| Compound | System | Method | Quadrupole coupling eQVzz/h of ²⁵Mg [MHz] | Net spin on the atom (in its Voronoi cell) [electrons] |
|---|---|---|---|---|
| B1 magnesia | complex of a nitrogen-on-oxygen substitution and a missing oxygen atom, charge +2, spin 1/2, about C2 symmetry, nucleus: Mg with 5 O at 2.03 to 2.11 Å and 1 N at 2.19 Å, 2.19 Å from the atom with the most spin, mean of 2 alike | PBEsol on HSE06 geometries | 1.50 | 0.031 |